According to PBEsol, a thin film exposing the (0001) face of hafnium disilicide (about 11 Å thick, with V for the outermost Hf) has an electronic DOS in a window of about ±0.2 eV centered on the Fermi energy of 0.632 states/eV per atom, a spin polarization near the Fermi level of 7.58 % and a largest local magnetic moment (spin contribution) of 0.572 Bohr magnetons.
At the SCAN+rVV10 level, the (110) surface of VCrRuGa (space group F-43m) (6.3 Å film) (remark: doubtful) shows an electronic DOS in a window of about ±0.2 eV centered on the Fermi energy of 0.675 states/eV per atom, a spin polarization near the Fermi level of 8.71 % and a largest local magnetic moment (spin contribution) of 3.544 Bohr magnetons.
At the HSEsol level, a LaAg3Al(1 0 0) slab (space group I4mm) (6.4 Å film) (remark: doubtful) shows an electronic DOS in a window of about ±0.2 eV centered on the Fermi energy of 0.567 states/eV per atom.
At the r²SCAN level, a TiPtGe2(0 1 0) slab (space group Pmc21) (19.3 Å film) shows an electronic DOS in a window of about ±0.2 eV centered on the Fermi energy of 0.551 states/eV per atom.
According to vdW-DF2, HfCu4Zn4 (space group I4/mmm) has an electronic DOS in a window of about ±0.2 eV centered on the Fermi energy of 0.322 states/eV per atom.
At the GAM level, a Ba2Sr8Mg(0 0 1) slab (space group C2/m) (8.7 Å film) shows an electronic DOS in a window of about ±0.2 eV centered on the Fermi energy of 1.519 states/eV per atom.
At the r²SCAN level, a V3Fe2(1 1 0) slab (space group P4/mmm) (4.1 Å film) (remark: doubtful) shows an electronic DOS in a window of about ±0.2 eV centered on the Fermi energy of 0.868 states/eV per atom, a spin polarization near the Fermi level of -2.69 % and a largest local magnetic moment (spin contribution) of 2.002 Bohr magnetons.
At the r²SCAN+rVV10 level, MnAu4Ag (space group P4/mmm) (remark: not the ground state) shows an electronic DOS in a window of about ±0.2 eV centered on the Fermi energy of 0.307 states/eV per atom, a spin polarization near the Fermi level of -13.49 % and a largest local magnetic moment (spin contribution) of 4.341 Bohr magnetons.
According to optPBE-vdW, a (10-11) film of BaFe2H6 (about 9 Å thick (on the ordered crystal's own axes)) has an electronic DOS in a window of about ±0.2 eV centered on the Fermi energy of 0.193 states/eV per atom, a spin polarization near the Fermi level of -24.06 % and a largest local magnetic moment (spin contribution) of 2.686 Bohr magnetons.
At the optB88-vdW level, the (100) surface of LaPtPdAl2 (space group P4/nmm) (4.4 Å film) (remark: doubtful) shows an electronic DOS in a window of about ±0.2 eV centered on the Fermi energy of 0.521 states/eV per atom.
At the OFR2 level, SrPt2SnAs (space group P21/m) shows an electronic DOS in a window of about ±0.2 eV centered on the Fermi energy of 0.463 states/eV per atom.
According to rev-vdW-DF2, an Ag3Zn3In(0001) slab (space group P63/m) (11.6 Å film) has an electronic DOS in a window of about ±0.2 eV centered on the Fermi energy of 0.295 states/eV per atom.
According to LDA, SrPtAs (space group I41md) has an electronic DOS in a window of about ±0.2 eV centered on the Fermi energy of 0.397 states/eV per atom.
At the PBEsol level, SnSi3C2Ge2 (space group P3m1) shows an electronic DOS in a window of about ±0.2 eV centered on the Fermi energy of 0.134 states/eV per atom, a Hill shear modulus of 61.71 GPa, an E_VRH of 154.8 GPa, a stiffness matrix element C11 of 173.0 GPa, a stiffness matrix element C12 of 66.83 GPa and a stiffness matrix element C13 of 52.62 GPa.
At the HSEsol level, a LaAg2Si2(1 0 0) slab (space group I4/mmm) (8.5 Å film) shows an electronic DOS in a window of about ±0.2 eV centered on the Fermi energy of 0.387 states/eV per atom.
At the r²SCAN+rVV10 level, a La3CrAl3Ge2(10-10) slab (space group P-62m) (6.2 Å film) shows an electronic DOS in a window of about ±0.2 eV centered on the Fermi energy of 0.436 states/eV per atom, a spin polarization near the Fermi level of -14.73 % and a largest local magnetic moment (spin contribution) of 3.756 Bohr magnetons.